First-principles data

formula & space group & system & theory & theoretical band gap [eV] \\
\hline
TiSi3O8 & P3m1 & P3m1 order with 50% unlike pairs & DFT-PBE & 4.23 \\